Relaxed structures from a DFT study of interstitial H near the interface of amorphous Al2O3 on β-Ga2O3(-201)

They can include metastable forms and reference structures, such as a clean host or a free molecule. Learned potentials proposed many of the starting structures, and made any amorphous part.

A periodic cell (Al48Ga60HO162, charge -1), relaxed in HSE06:
271
Lattice="10.5862 0 0 0.3246 10.5813 0 0 0 25.3893" pbc="T T T"
Al 0.459 9.946 0.026
Ga 5.97 8.691 0.11
Ga 3.673 6.667 0.219
Ga 7.828 0.15 0.413
Ga 9.871 2.257 0.351
Ga 1.682 4.243 0.449
O 3.369 4.863 0.826
O 5.447 6.947 0.771
O 7.602 9.086 1.029
O 0.98 2.676 1.083
O 0.393 5.525 1.068
O 4.764 9.96 1.107
O 9.591 0.47 1.174
O 3.881 1.914 1.244
O 6.204 4.023 1.164
O 8.39 6.141 1.165
O 6.649 1.438 1.267
O 2.612 7.698 1.296
O 10.488 8.498 1.316
O 1.846 10.432 1.321
O 8.809 3.391 1.41
Ga 6.448 5.893 2.014
Ga 4.337 3.766 2.085
Ga 2.072 1.606 2.232
Ga 8.687 8.033 2.18
Ga 3.216 9.283 2.165
Ga 1.037 7.197 2.254
Ga 5.067 0.797 2.419
Ga 7.266 2.904 2.481
Ga 9.374 4.953 2.475
Ga 10.842 10.113 2.626
O 4.932 5.32 3.116
O 7.113 7.37 3.14
O 2.755 3.219 3.153
O 3.314 0.39 3.3
O 5.501 2.53 3.336
O 9.891 6.721 3.261
O 7.664 4.642 3.359
O 2.073 6.032 3.426
O 4.289 8.188 3.415
O 1.482 8.838 3.414
O 9.251 9.458 3.442
O 0.619 1.085 3.477
O 6.455 10.257 3.507
O 8.326 1.768 3.593
O 10.52 3.93 3.559
Ga 3.782 6.5 3.959
Ga 5.986 8.539 4.015
Ga 10.006 2.27 4.149
Ga 1.654 4.362 4.068
Ga 7.792 0.107 4.155
Ga 9.757 6.879 5.137
Ga 3.198 0.517 5.162
Ga 5.382 2.646 5.199
Ga 7.563 4.766 5.212
Ga 1.385 8.952 5.257
O 4.902 0.953 5.705
O 7.082 3.076 5.736
O 9.272 5.2 5.712
O 0.857 7.271 5.729
O 3.076 9.424 5.741
O 4.228 3.836 5.943
O 1.497 4.479 5.928
O 6.414 5.958 5.947
O 3.671 6.6 5.86
O 8.614 8.054 5.949
O 5.869 8.705 5.894
O 7.694 0.257 5.991
O 2.067 1.707 5.97
O 9.879 2.384 5.992
O 10.8 10.162 5.989
Ga 4.854 5.381 6.949
Ga 4.102 8.349 6.948
Ga 0.507 1.132 6.995
Ga 8.11 2.023 7.013
Ga 2.681 3.249 6.979
Ga 10.294 4.138 6.986
Ga 1.901 6.229 6.957
Ga 7.055 7.489 6.963
Ga 9.236 9.587 6.993
Ga 6.259 10.482 6.974
O 2.522 7.783 7.941
O 9.319 0.777 8.004
O 6.543 1.449 7.985
O 0.919 2.897 7.993
O 8.73 3.574 7.988
O 3.098 5.018 7.978
O 0.345 5.663 7.985
O 5.278 7.125 7.971
O 7.463 9.237 7.982
O 4.713 9.896 7.966
O 1.553 0.052 8.211
O 3.732 2.179 8.197
O 5.904 4.305 8.188
O 8.099 6.412 8.192
O 10.281 8.513 8.21
Ga 3.243 0.504 8.772
Ga 5.406 2.642 8.793
Ga 7.581 4.757 8.792
Ga 9.781 6.845 8.796
Ga 1.385 8.956 8.783
Ga 9.206 0.901 9.873
Ga 0.794 3.029 9.865
Ga 2.969 5.138 9.858
Ga 5.184 7.238 9.856
Ga 7.353 9.374 9.855
O 0.325 1.334 10.389
O 2.501 3.446 10.383
O 4.672 5.557 10.37
O 6.886 7.683 10.366
O 9.053 9.793 10.396
O 5.869 0 10.607
O 3.13 0.625 10.628
O 8.048 2.104 10.622
O 5.295 2.762 10.645
O 10.223 4.227 10.62
O 7.487 4.878 10.644
O 4.017 8.421 10.628
O 1.265 9.076 10.635
O 1.824 6.326 10.663
O 9.675 6.981 10.652
Ga 1.355 0.273 11.647
Ga 4.65 9.987 11.626
Ga 6.492 1.538 11.668
Ga 3.533 2.407 11.681
Ga 8.672 3.652 11.659
Ga 5.694 4.518 11.678
Ga 0.253 5.749 11.706
Ga 7.896 6.622 11.683
Ga 2.453 7.857 11.668
Ga 10.086 8.726 11.677
O 6.243 6.137 12.523
O 1.977 1.81 12.63
O 4.117 3.972 12.629
O 8.514 8.168 12.637
O 10.698 10.288 12.613
O 4.742 1.177 12.729
O 6.928 3.28 12.705
O 2.881 9.598 12.668
O 7.54 0.433 12.822
O 9.731 2.564 12.817
O 1.312 4.656 12.842
O 9.13 5.401 12.752
O 0.679 7.52 12.787
O 5.692 8.927 12.814
O 3.448 6.834 12.96
Ga 9.222 0.903 13.368
Ga 0.82 2.999 13.422
Ga 5.15 7.29 13.429
Ga 7.374 9.348 13.417
Ga 2.968 5.134 13.482
H 7.266 5.174 14.257
Al 2.823 9.691 14.444
Al 6.921 3.482 14.532
Al 4.728 1.201 14.553
Al 9.035 5.438 14.624
Al 0.551 7.581 14.616
O 4.482 10.125 14.932
O 6.362 1.784 14.998
O 10.74 5.917 15.115
O 1.323 0.189 15.157
O 9.117 0.94 15.199
O 0.781 2.85 15.24
O 8.669 3.722 15.159
O 2.179 8.188 15.15
O 7.276 9.514 15.242
O 5.498 4.404 15.259
O 2.817 4.988 15.274
O 5.44 7.326 15.252
O 3.54 2.25 15.394
O 8.136 6.791 15.429
O 10.034 8.741 15.405
Al 6.535 5.923 15.69
Al 1.889 1.649 16.01
Al 7.343 0.654 16.093
Al 4.022 3.857 16.145
Al 9.703 2.673 16.25
Al 5.62 9.012 16.161
Al 10.524 10.315 16.179
Al 1.343 5.132 16.452
Al 8.502 8.295 16.463
Al 2.361 8.276 16.949
O 5.661 0.129 17.048
O 0.14 1.321 17.136
O 8.015 2.135 17.189
O 10.528 4.124 17.226
O 3.977 9.008 17.24
O 8.765 10.155 17.221
O 6.984 5.188 17.257
O 1.513 6.764 17.355
O 6.779 8.132 17.367
O 2.68 4.183 17.465
O 1.067 9.413 17.473
O 2.624 0.985 17.557
O 5.111 3.494 17.752
O 9.335 7.198 17.763
Al 4.122 0.107 17.905
Al 6.979 3.386 18.088
Al 1.105 0.38 18.291
Al 8.157 5.966 18.292
Al 0.343 7.422 18.7
Al 7.827 0.605 18.764
Al 3.828 4.127 18.764
Al 10.202 4.132 18.939
O 8.448 4.296 18.973
Al 6.643 8.312 19.112
O 6.637 1.932 19.221
O 10.736 5.75 19.581
O 4.37 0.45 19.661
O 4.181 5.575 19.699
O 7.445 6.802 19.693
O 2.12 7.912 19.65
O 4.933 8.364 19.726
O 7.566 9.674 19.692
O 9.154 0.7 19.887
O 0.436 2.899 19.899
O 10.322 8.598 19.934
O 1.173 0.185 19.969
O 3.475 2.956 20.042
Al 3.627 7.194 20.129
Al 5.212 2.078 20.282
Al 1.921 3.085 20.837
Al 9.061 9.63 20.833
Al 4.413 9.732 20.798
Al 10.524 1.29 20.9
Al 1.238 9.117 20.851
O 5.8 3.73 21.006
Al 0.326 5.83 21.319
Al 5.03 5.312 21.363
Al 7.982 6.498 21.356
O 1.66 4.668 21.701
O 9.233 5.245 21.838
O 4.1 6.883 21.819
O 2.918 9.443 21.778
O 8.64 8.034 21.895
O 10.598 10.256 21.923
O 5.392 1.483 21.988
O 1.562 1.837 21.971
O 0.905 7.327 22.02
O 6.417 6.254 22.077
O 5.536 9.337 22.094
O 9.483 2.216 22.252
O 8.144 10.538 22.337
Al 6.16 0.081 22.75
Al 5.6 3.144 22.772
O 4.294 4.435 22.803
Al 5.492 7.66 22.82
Al 8.882 3.747 22.901
Al 9.265 0.648 23.209
Al 2.648 4.768 23.187
O 7.189 3.703 23.506
Al 8.627 8.314 23.636
Al 3.11 9.42 23.561
Al 1.732 1.728 23.687
Al 0.978 7.381 23.744
O 6.923 7.984 23.983
O 3.051 0.541 24.113
O 2.055 3.415 24.164
O 2.197 6.145 24.23
O 9.861 7.058 24.239
O 4.276 8.174 24.196
O 1.533 8.959 24.272
O 0.236 1.034 24.368
O 5.27 2.424 24.419
O 9.741 4.164 24.411
O 9.418 9.732 24.403
O 6.197 10.508 24.507
O 8.257 1.675 24.69
Al 4.491 0.977 25.151
Al 6.82 2.881 25.152
Al 9.58 5.674 25.294

A periodic cell (Al96Ga120HO324, charge +1), relaxed in HSE06:
541
Lattice="10.9108 10.5813 0 -10.2616 10.5813 0 0 0 25.3893" pbc="T T T"
Al 0.488 9.896 0.034
Al 0.815 20.515 0.019
Ga -4.604 8.664 0.118
Ga 6.004 8.664 0.096
Ga 3.712 6.646 0.22
Ga 4.011 17.22 0.234
Ga -0.68 2.261 0.324
Ga 1.739 4.232 0.372
Ga -2.408 10.701 0.438
Ga 8.191 10.716 0.416
Ga -0.369 12.801 0.371
Ga 2.021 14.798 0.451
O 3.417 4.841 0.804
O -5.126 6.925 0.775
O 5.48 6.933 0.772
O 3.71 15.417 0.822
O 1.033 2.667 1.021
O 0.452 5.503 1.043
O -2.966 9.053 1.026
O 7.635 9.063 1.008
O -5.805 9.947 1.101
O 4.786 9.939 1.097
O 1.321 13.23 1.084
O 0.735 16.079 1.071
O -2.164 6.111 1.161
O -0.652 11.024 1.183
O 9.95 11.046 1.154
O 6.999 12.001 1.249
O 4.223 12.472 1.237
O -4.041 14.588 1.182
O 6.545 14.581 1.157
O -1.853 16.697 1.167
O 2.636 7.675 1.282
O -0.079 8.474 1.317
O -8.718 10.421 1.313
O 1.863 10.407 1.32
O -3.583 12.001 1.277
O -6.364 12.474 1.254
O 2.95 18.263 1.295
O 0.244 19.068 1.315
O -1.752 3.374 1.406
O -1.462 13.944 1.395
Ga -4.125 5.869 2.02
Ga -3.794 16.462 2.026
Ga -5.91 14.339 2.094
Ga 4.676 14.326 2.085
Ga 1.06 7.17 2.239
Ga -1.879 8.007 2.187
Ga -7.362 9.271 2.171
Ga 3.234 9.264 2.16
Ga -8.174 12.186 2.217
Ga 2.415 12.167 2.236
Ga -1.555 18.605 2.184
Ga 1.374 17.769 2.256
Ga -5.188 11.37 2.439
Ga 5.403 11.363 2.416
Ga -1.205 4.935 2.485
Ga -2.983 13.473 2.513
Ga 7.608 13.469 2.473
Ga -0.877 15.521 2.476
Ga 0.273 10.093 2.633
Ga 0.596 20.69 2.618
O 4.945 5.313 3.125
O -3.46 7.351 3.143
O 7.13 7.363 3.145
O 5.265 15.884 3.117
O 2.77 3.21 3.155
O 3.09 13.786 3.154
O -0.682 6.703 3.257
O -6.938 10.959 3.303
O 3.65 10.959 3.298
O -4.748 13.1 3.347
O 5.839 13.096 3.327
O -0.36 17.294 3.262
O -2.917 4.629 3.354
O 2.087 6.024 3.429
O -6.286 8.177 3.415
O 4.302 8.181 3.416
O 1.497 8.82 3.412
O -1.322 9.44 3.449
O 9.266 9.457 3.438
O -2.582 15.213 3.369
O 2.406 16.603 3.428
O 1.819 19.415 3.413
O 0.632 1.085 3.462
O -4.117 10.244 3.51
O 6.47 10.248 3.503
O 0.957 11.649 3.484
O -0.053 3.919 3.559
O -1.922 12.335 3.61
O 8.661 12.341 3.595
O 0.265 14.496 3.559
Ga 3.792 6.496 3.963
Ga -4.59 8.525 4.015
Ga 5.997 8.533 4.017
Ga 4.115 17.07 3.957
Ga -0.57 2.26 4.149
Ga 1.665 4.355 4.065
Ga 1.987 14.933 4.068
Ga -2.457 10.672 4.164
Ga 8.127 10.681 4.159
Ga -0.24 12.836 4.16
Ga -0.833 6.885 5.13
Ga -0.506 17.467 5.136
Ga -3.029 4.769 5.206
Ga -7.069 11.104 5.16
Ga 3.518 11.104 5.158
Ga -4.884 13.233 5.208
Ga 5.702 13.229 5.189
Ga -2.699 15.355 5.219
Ga 1.379 8.959 5.251
Ga 1.706 19.539 5.254
O -1.323 5.209 5.714
O 0.846 7.284 5.737
O -7.518 9.434 5.75
O 3.064 9.436 5.748
O -5.368 11.543 5.716
O 5.219 11.541 5.707
O 7.398 13.664 5.738
O -0.993 15.792 5.724
O 1.176 17.863 5.738
O -3.187 13.668 5.753
O 1.494 4.49 5.929
O -4.176 5.962 5.948
O 3.667 6.61 5.867
O -4.722 8.709 5.896
O 5.865 8.711 5.898
O 4.55 14.421 5.943
O 1.819 15.068 5.931
O 3.993 17.186 5.862
O -0.712 2.391 5.994
O -1.976 8.058 5.955
O 0.207 10.17 5.993
O -2.577 10.843 6.001
O 8.013 10.84 5.996
O -8.199 12.295 5.973
O 2.387 12.296 5.972
O -0.389 12.975 6.004
O -6.036 14.425 5.957
O -3.849 16.546 5.961
O -1.649 18.639 5.957
O 0.536 20.748 5.995
Ga 4.847 5.395 6.949
Ga -6.49 8.357 6.942
Ga 4.091 8.363 6.945
Ga 5.172 15.968 6.94
Ga 0.501 1.141 6.993
Ga 2.671 3.259 6.975
Ga -0.303 4.15 6.983
Ga 1.891 6.243 6.953
Ga -3.54 7.496 6.956
Ga 7.051 7.501 6.965
Ga -1.359 9.598 6.989
Ga 9.231 9.594 6.994
Ga -4.336 10.492 6.978
Ga 6.25 10.491 6.974
Ga 0.825 11.725 6.992
Ga -2.161 12.619 7.023
Ga 8.425 12.615 7.009
Ga 3.001 13.84 6.974
Ga 0.024 14.732 6.992
Ga 2.221 16.819 6.956
O 0.909 2.915 7.994
O -1.871 3.587 7.993
O 3.089 5.039 7.984
O 0.333 5.677 7.994
O -5.318 7.136 7.974
O 5.263 7.142 7.979
O 2.509 7.797 7.954
O -3.138 9.243 7.994
O 7.45 9.241 7.994
O -5.878 9.904 7.978
O 4.702 9.91 7.972
O -0.956 11.373 8.011
O 9.634 11.37 8.005
O -3.731 12.044 8.007
O 6.859 12.041 7.992
O 1.234 13.496 7.999
O -1.543 14.171 8.013
O 3.421 15.615 7.985
O 0.665 16.253 8.001
O 2.844 18.372 7.95
O -2.515 6.434 8.214
O -0.328 8.54 8.227
O -8.721 10.654 8.23
O 1.858 10.66 8.227
O -6.552 12.783 8.217
O 4.04 12.782 8.211
O -4.38 14.918 8.222
O 6.208 14.91 8.207
O -2.182 17.018 8.224
O 0.006 19.111 8.23
Ga -3.021 4.771 8.796
Ga -0.825 6.865 8.783
Ga 1.368 8.98 8.777
Ga -7.025 11.097 8.773
Ga 3.555 11.102 8.77
Ga -4.874 13.246 8.793
Ga 5.72 13.238 8.788
Ga -2.697 15.36 8.81
Ga -0.488 17.438 8.802
Ga 1.704 19.55 8.776
Ga 2.945 5.177 9.844
Ga -5.434 7.267 9.839
Ga 5.144 7.287 9.844
Ga 0.772 3.059 9.854
Ga -3.257 9.379 9.853
Ga 7.331 9.375 9.859
Ga -1.079 11.51 9.866
Ga 9.507 11.503 9.86
Ga 1.105 13.646 9.856
Ga 3.289 15.752 9.854
O 0.293 1.373 10.404
O 2.468 3.498 10.414
O 4.631 5.622 10.426
O -3.75 7.707 10.42
O 6.835 7.7 10.425
O -1.579 9.837 10.428
O 9.023 9.822 10.411
O 0.61 11.97 10.418
O 2.801 14.073 10.403
O 4.978 16.185 10.427
O -0.415 4.253 10.596
O -0.954 7.023 10.65
O -6.589 8.452 10.629
O 3.973 8.478 10.61
O 1.215 9.132 10.639
O -4.412 10.577 10.641
O 6.167 10.59 10.604
O -7.135 11.235 10.638
O 3.421 11.252 10.63
O 8.34 12.702 10.623
O -0.049 14.837 10.649
O 1.578 19.683 10.638
O -3.142 4.909 10.661
O 1.8 6.363 10.672
O -2.227 12.7 10.654
O -4.993 13.377 10.658
O 5.603 13.372 10.65
O -2.809 15.485 10.678
O 2.139 16.932 10.672
O -0.609 17.576 10.67
Ga -1.956 3.67 11.636
Ga 0.192 5.791 11.635
Ga 2.41 7.931 11.645
Ga -5.964 9.993 11.644
Ga 4.614 10.021 11.616
Ga -8.921 10.874 11.625
Ga -3.802 12.11 11.643
Ga 6.782 12.127 11.636
Ga -2.731 6.662 11.704
Ga -0.541 8.787 11.686
Ga 1.632 10.909 11.655
Ga -6.738 13.012 11.676
Ga 3.829 13.019 11.663
Ga -1.585 14.261 11.658
Ga 6.002 15.129 11.701
Ga -4.614 15.156 11.696
Ga 0.567 16.369 11.708
Ga -2.397 17.221 11.723
Ga 2.769 18.464 11.663
Ga -0.197 19.33 11.662
O -8.301 12.415 12.62
O -3.36 13.868 12.632
O -1.767 18.784 12.645
O 0.423 20.888 12.612
O 4.079 4.018 12.674
O -4.29 6.092 12.695
O 6.272 6.092 12.691
O -2.103 8.214 12.668
O -7.711 9.635 12.674
O 2.827 9.662 12.67
O 0.052 10.356 12.654
O 5.03 11.787 12.707
O 2.274 12.436 12.653
O 7.231 13.905 12.734
O 4.432 14.562 12.663
O -0.914 2.597 12.814
O 1.197 4.695 12.8
O -1.513 5.45 12.75
O 0.641 7.592 12.78
O 5.648 8.953 12.822
O 7.814 11.051 12.832
O -5.517 11.823 12.761
O -1.191 15.998 12.802
O 0.988 18.127 12.782
O 3.418 6.912 12.921
O -4.935 8.941 12.87
O -2.803 11.091 12.932
O -0.588 13.219 12.909
O 1.604 15.287 12.875
O 3.771 17.445 12.957
Ga 2.851 5.231 13.315
Ga 9.514 11.496 13.327
Ga 0.78 3.009 13.361
Ga 5.124 7.31 13.438
Ga -3.252 9.388 13.446
Ga 7.336 9.374 13.404
Ga -1.103 11.55 13.432
Ga 1.12 13.622 13.438
Ga -5.443 7.286 13.474
Ga 3.277 15.752 13.463
H -3.347 13.813 13.596
Al -7.771 9.762 14.443
Al 2.74 9.798 14.436
Al 4.963 11.841 14.505
Al 7.189 13.991 14.533
Al -1.496 5.531 14.563
Al 0.508 7.715 14.584
Al -5.554 11.912 14.576
Al -1.221 16.078 14.644
Al 0.871 18.217 14.593
O 4.399 10.216 14.934
O -6.134 10.251 14.982
O 6.594 12.37 14.997
O -2.055 3.906 15.064
O 2.646 5.131 15.128
O 0.11 6.055 15.105
O -8.977 10.828 15.137
O 0.456 16.563 15.132
O 2.481 18.835 15.139
O 0.691 2.889 15.181
O 2.108 8.301 15.156
O 7.234 9.536 15.245
O 1.576 10.891 15.169
O 9.403 11.57 15.167
O 5.976 15.145 15.221
O -2.601 6.708 15.317
O -5.264 7.4 15.32
O 5.263 7.493 15.268
O -3.348 9.529 15.293
O -1.234 11.634 15.282
O -4.025 12.537 15.286
O -6.804 12.977 15.315
O 1.049 13.566 15.279
O -1.797 14.522 15.298
O 3.188 15.651 15.274
O -2.283 17.381 15.272
O -0.64 8.814 15.42
O 3.826 12.923 15.365
O -0.27 19.36 15.377
O -4.771 15.29 15.534
Al 3.852 4.075 15.858
Al -4.169 6.102 15.952
Al 6.404 6.344 16.048
Al -8.431 12.299 15.986
Al 2.163 12.343 16.049
Al 5.505 9.135 16.116
Al 10.517 10.367 16.137
Al 7.62 11.269 16.095
Al 4.374 14.503 16.105
Al -0.956 2.724 16.164
Al -5.031 9.069 16.18
Al -0.112 10.411 16.209
Al -3.016 11.283 16.199
Al -0.643 13.386 16.28
Al -3.464 14.172 16.268
Al 1.28 5.267 16.384
Al -2.142 8.278 16.428
Al 8.483 8.314 16.387
Al 1.662 15.741 16.442
Al 2.649 18.893 16.935
Al 2.306 8.364 16.957
O 8.294 12.843 17.022
O 0.102 1.38 17.107
O -4.629 10.666 17.145
O 5.945 10.708 17.061
O -0.013 4.183 17.163
O 8.696 10.196 17.215
O 0.407 12.001 17.177
O -2.356 13.002 17.243
O -3.12 15.836 17.246
O 1.486 6.82 17.328
O -3.838 8.039 17.346
O 6.687 7.987 17.28
O -6.657 9.032 17.251
O 3.917 9.082 17.252
O -1.893 10.23 17.281
O 0.206 14.802 17.266
O 1.83 17.37 17.339
O 2.931 4.272 17.373
O -3.647 5.234 17.394
O 2.973 14.757 17.437
O 1.36 20.044 17.438
O 1.014 9.502 17.467
O -7.665 11.624 17.528
O 2.911 11.643 17.573
O -1.277 7.18 17.715
O 5.419 14.09 17.661
O -0.929 17.799 17.697
Al -6.211 10.682 17.921
Al 4.397 10.735 17.926
O -4.731 13.98 17.914
Al 7.303 13.965 18.061
Al -9.197 11.01 18.273
Al 1.385 11.036 18.325
Al -1.948 16.484 18.34
Al -2.351 5.899 18.357
Al 4.079 4.072 18.669
Al 0.335 7.382 18.704
Al 4.137 14.661 18.729
Al 0.677 18.005 18.688
Al 8.124 11.084 18.808
Al -0.326 4.075 18.888
O -2.075 4.204 18.924
Al -2.409 10.887 18.915
Al -3.211 13.815 18.939
Al 0.024 14.673 18.991
Al -3.949 8.162 19.129
Al 6.642 8.22 19.078
O 6.963 12.472 19.145
O -1.735 14.849 19.175
O -3.542 12.149 19.441
O 0.13 5.711 19.547
O 4.297 5.554 19.597
O 2.145 7.848 19.627
O 0.469 16.331 19.581
O 2.448 18.466 19.635
O -3.095 6.702 19.738
O -5.652 8.275 19.706
O 4.95 8.301 19.7
O 7.564 9.581 19.669
O -5.956 10.955 19.686
O 4.709 10.996 19.671
O 4.502 16.096 19.681
O -2.752 17.337 19.677
O 0.51 2.839 19.815
O -2.962 9.438 19.773
O -9.081 10.732 19.938
O -1.039 11.158 19.916
O 9.477 11.24 19.877
O 0.83 13.405 19.884
O -6.699 13.498 19.947
O 0.064 19.151 19.922
O -0.234 8.521 19.957
O 1.544 10.706 19.981
O 3.831 13.484 20.01
Al 3.652 7.121 20.107
Al 3.934 17.703 20.12
Al -5.1 12.505 20.28
Al 5.566 12.618 20.28
O -4.247 14.278 20.576
Al 1.996 3.038 20.758
Al -6.186 9.622 20.796
Al 4.446 9.67 20.785
Al 1.572 19.668 20.849
Al -0.036 1.251 20.89
Al 1.291 9.043 20.853
Al -1.463 9.501 20.939
Al 9.078 9.582 20.852
Al 0.317 11.781 20.948
Al 2.298 13.608 20.853
O 6.16 14.266 20.98
Al 5.166 5.232 21.208
Al 0.361 5.774 21.296
Al 0.688 16.386 21.33
Al -2.574 6.434 21.415
Al 5.374 15.844 21.352
Al -2.215 17.045 21.358
O 1.737 4.633 21.603
O 2.015 15.208 21.683
O -1.31 5.183 21.837
O -6.471 6.835 21.803
O 4.148 6.751 21.785
O -7.668 9.393 21.778
O 2.96 9.36 21.771
O 1.613 1.815 21.918
O -0.977 15.787 21.851
O -1.584 18.581 21.902
O 0.364 20.802 21.906
O 0.949 7.262 22.007
O -1.894 7.956 21.962
O 0.058 10.176 21.961
O 5.759 12.016 21.971
O -4.835 12.072 22.001
O 1.919 12.364 21.983
O -3.789 16.753 22.037
O 1.258 17.886 22.017
O -4.16 6.208 22.093
O -5.031 9.299 22.075
O 5.583 9.264 22.063
O -1.065 2.178 22.223
O -0.745 12.742 22.248
O -2.414 10.493 22.335
O 8.17 10.504 22.311
O 4.382 4.259 22.55
Al -4.076 10.611 22.75
Al 6.508 10.604 22.738
Al -5.082 7.619 22.831
Al 5.524 7.585 22.8
Al 5.957 13.677 22.765
O 4.632 14.951 22.771
Al -1.672 3.691 22.904
Al -4.623 13.624 22.875
Al -1.334 14.279 22.909
Al 2.761 4.744 23.072
Al -0.976 11.182 23.239
Al 9.617 11.197 23.203
Al 2.997 15.31 23.188
O -3.37 3.667 23.495
O -3.048 14.223 23.477
Al -7.461 9.393 23.565
Al 3.135 9.369 23.562
Al -8.489 12.295 23.647
Al 1.025 7.315 23.736
Al -1.929 8.243 23.705
Al 2.082 12.266 23.708
Al 1.33 17.934 23.748
Al -1.606 18.853 23.652
O -3.649 7.95 23.99
O 6.949 7.92 23.966
O 2.159 3.405 24.084
O -7.179 11.1 24.093
O 3.399 11.073 24.108
O 2.282 6.084 24.167
O -0.677 6.995 24.249
O -6.294 8.146 24.186
O 4.305 8.115 24.165
O 2.395 13.962 24.162
O 2.546 16.693 24.22
O -0.373 17.603 24.239
O 0.273 1.016 24.333
O 1.56 8.901 24.271
O 1.878 19.514 24.273
O -0.8 4.101 24.412
O -1.147 9.686 24.419
O 9.448 9.705 24.389
O 0.581 11.571 24.375
O 5.619 12.958 24.406
O -0.505 14.71 24.418
O -4.378 10.481 24.497
O 6.21 10.456 24.488
O -4.963 12.98 24.483
O -1.98 12.215 24.689
O 8.611 12.228 24.667
Al -5.761 11.508 25.177
Al 4.838 11.514 25.151
Al -3.391 13.42 25.218
Al 7.161 13.427 25.151
Al -0.966 5.615 25.307
Al -0.662 16.225 25.299
